ferroelectric orthorhombic hafnia, H_i-Sr_Hf, minimum-energy configuration at every charge state by DFT-HSE06 (remark: not checked against measurements) → lowest of the three principal elastic dipole components, charge -1, Fermi level pinned to the VBM (positive = lattice dilation) 15.0 eV, P2 (principal elastic dipole components ordered P1 ≤ P2 ≤ P3, positive = expansive), q = -1, EF = E_VBM 21.8 eV, largest principal value of the elastic dipole tensor in charge state -1 with the Fermi level at the VBM (positive for lattice expansion) 26.1 eV
HfSiO4 (I41/amd), Sc on Hf's site, in its lowest form at each charge by DD-r2SCAN (remark: not checked against measurements) → lowest of the three principal elastic dipole components, charge -1, Fermi level pinned to the VBM (positive = lattice dilation) 1.6 eV, P2 (principal elastic dipole components ordered P1 ≤ P2 ≤ P3, positive = expansive), q = -1, EF = E_VBM 1.6 eV, largest principal value of the elastic dipole tensor in charge state -1 with the Fermi level at the VBM (positive for lattice expansion) 3.3 eV
α-Al2O3 (R-3c), Re on Al's site, in its lowest form at each charge by DFT-r2SCAN (remark: the supercell may bias an open shell's anisotropy; not checked against measurements) → lowest principal value of the force dipole tensor at defect charge q = 0 (positive when it dilates the crystal) 12.0 eV, middle principal value of the elastic dipole tensor Pij at q = 0 (positive = expands the crystal) 14.3 eV, maximum eigenvalue of the elastic dipole tensor Pij for q = 0 (positive = expansive) 15.3 eV
monoclinic gallium(III) oxide, N_O-Ge_Ga, minimum-energy configuration at every charge state by DFT-r2SCAN (remark: the supercell may bias an open shell's anisotropy; not checked against measurements) → lowest of the three principal elastic dipole components, charge +1, Fermi level pinned to the VBM (positive = lattice dilation) -1.9 eV, P2 (principal elastic dipole components ordered P1 ≤ P2 ≤ P3, positive = expansive), q = +1, EF = E_VBM 1.6 eV, largest principal value of the elastic dipole tensor in charge state +1 with the Fermi level at the VBM (positive for lattice expansion) 2.6 eV
CuAu-type In0.5Ga0.5As, Zr_Ga defect, atomically ordered alloy, global-minimum geometry for each charge state q by DFT-HSE06 (remark: not checked against measurements) → lowest of the three principal elastic dipole components, charge +1, Fermi level pinned to the VBM (positive = lattice dilation) 2.7 eV, P2 (principal elastic dipole components ordered P1 ≤ P2 ≤ P3, positive = expansive), q = +1, EF = E_VBM 7.0 eV, largest principal value of the elastic dipole tensor in charge state +1 with the Fermi level at the VBM (positive for lattice expansion) 7.0 eV
GaN (gallium(III) nitride), Zn_Ga-Cd_Ga, minimum-energy configuration at every charge state by DFT-HSE06 (remark: the pair may not be bound; not checked against measurements) → lowest of the three principal elastic dipole components, charge -2, Fermi level pinned to the VBM (positive = lattice dilation) 12.5 eV, P2 (principal elastic dipole components ordered P1 ≤ P2 ≤ P3, positive = expansive), q = -2, EF = E_VBM 12.7 eV, largest principal value of the elastic dipole tensor in charge state -2 with the Fermi level at the VBM (positive for lattice expansion) 16.4 eV
ZrSiO4 (zirconium orthosilicate) (I4_1/amd, #141), Au_i defect, lowest-energy state along the hop path by DFT-PBEsol (remark: a rival form or path lies close; not checked against measurements) → lowest of the three principal elastic dipole components, charge -1, Fermi level pinned to the VBM (positive = lattice dilation) 13.6 eV, P2 (principal elastic dipole components ordered P1 ≤ P2 ≤ P3, positive = expansive), q = -1, EF = E_VBM 19.9 eV, largest principal value of the elastic dipole tensor in charge state -1 with the Fermi level at the VBM (positive for lattice expansion) 23.1 eV
cassiterite (stannic oxide), Zn_Sn-Sb_Sn, minimum-energy configuration at every charge state by DFT-r2SCAN (remark: not checked against measurements) → lowest of the three principal elastic dipole components, charge -1, Fermi level pinned to the VBM (positive = lattice dilation) -3.9 eV, P2 (principal elastic dipole components ordered P1 ≤ P2 ≤ P3, positive = expansive), q = -1, EF = E_VBM -2.0 eV, largest principal value of the elastic dipole tensor in charge state -1 with the Fermi level at the VBM (positive for lattice expansion) -1.6 eV
4H-silicon carbide, Si_C-B_C, minimum-energy configuration at every charge state by DD-r2SCAN (remark: not checked against measurements) → lowest of the three principal elastic dipole components, charge +1, Fermi level pinned to the VBM (positive = lattice dilation) 3.8 eV, P2 (principal elastic dipole components ordered P1 ≤ P2 ≤ P3, positive = expansive), q = +1, EF = E_VBM 33.8 eV, largest principal value of the elastic dipole tensor in charge state +1 with the Fermi level at the VBM (positive for lattice expansion) 37.8 eV
GaAs (gallium(III) arsenide), S_As-Cu_Ga, minimum-energy configuration at every charge state by DD-r2SCAN → lowest of the three principal elastic dipole components, charge -1, Fermi level pinned to the VBM (positive = lattice dilation) -4.9 eV, P2 (principal elastic dipole components ordered P1 ≤ P2 ≤ P3, positive = expansive), q = -1, EF = E_VBM -4.6 eV, largest principal value of the elastic dipole tensor in charge state -1 with the Fermi level at the VBM (positive for lattice expansion) -4.6 eV
AlN (aluminum nitride), Mg_Al-Ca_Al, minimum-energy configuration at every charge state by DD-r2SCAN (remark: not checked against measurements) → lowest of the three principal elastic dipole components, charge -1, Fermi level pinned to the VBM (positive = lattice dilation) 11.4 eV, P2 (principal elastic dipole components ordered P1 ≤ P2 ≤ P3, positive = expansive), q = -1, EF = E_VBM 30.0 eV, largest principal value of the elastic dipole tensor in charge state -1 with the Fermi level at the VBM (positive for lattice expansion) 30.2 eV
ordered Hf0.5Zr0.5O2 (Pc, #7), W_Hf-La_Hf, atomically ordered alloy, global-minimum geometry for each charge state q by DFT-r2SCAN (remark: the supercell may bias an open shell's anisotropy; not checked against measurements) → lowest of the three principal elastic dipole components, charge -1, Fermi level pinned to the VBM (positive = lattice dilation) 12.9 eV, P2 (principal elastic dipole components ordered P1 ≤ P2 ≤ P3, positive = expansive), q = -1, EF = E_VBM 16.1 eV, largest principal value of the elastic dipole tensor in charge state -1 with the Fermi level at the VBM (positive for lattice expansion) 22.1 eV
fluorite calcium fluoride, F_i-v_Ca, minimum-energy configuration at every charge state by DD-r2SCAN (remark: the supercell may bias an open shell's anisotropy; not checked against measurements) → lowest of the three principal elastic dipole components, charge -2, Fermi level pinned to the VBM (positive = lattice dilation) 9.8 eV, P2 (principal elastic dipole components ordered P1 ≤ P2 ≤ P3, positive = expansive), q = -2, EF = E_VBM 14.0 eV, largest principal value of the elastic dipole tensor in charge state -2 with the Fermi level at the VBM (positive for lattice expansion) 14.0 eV
monoclinic ZrO2 (P21/c), La on Zr's site next to N on O's site, in its lowest form at each charge by DFT-r2SCAN (remark: not checked against measurements) → lowest principal value of the force dipole tensor at defect charge q = 0 (positive when it dilates the crystal) 10.8 eV, middle principal value of the elastic dipole tensor Pij at q = 0 (positive = expands the crystal) 17.8 eV, maximum eigenvalue of the elastic dipole tensor Pij for q = 0 (positive = expansive) 26.3 eV
diamond (carbon), H_i-Sn_C, minimum-energy configuration at every charge state by DFT-HSE06 (remark: the pair may not be bound) → lowest of the three principal elastic dipole components, charge -1, Fermi level pinned to the VBM (positive = lattice dilation) 42.9 eV, P2 (principal elastic dipole components ordered P1 ≤ P2 ≤ P3, positive = expansive), q = -1, EF = E_VBM 56.3 eV, largest principal value of the elastic dipole tensor in charge state -1 with the Fermi level at the VBM (positive for lattice expansion) 90.4 eV